Calculated properties

AM05 gives FeAg2ZnO4 (P2/m) (spins 120° spiral) an average DOS within approximately ±0.4 eV of the Fermi level of 0.418 states/eV per atom, a largest on-site spin moment of 1.707 μ_B and an energy referenced to the calculation started from parallel spins of 3.631 meV per Fe atom.
MACE-MPA-0 (machine-learned potential) predicts that LiGeBiSe3 (P3m1) has a V/N of 24.3 Å3/atom.
SevenNet-l3i5 (machine-learned potential) predicts that Ag3Cu2NiIr (Cm) has a V/N of 14.9 Å3/atom.
r2SCAN gives W3Zr5 (P4/mmm) a V/N of 20.0 Å3/atom.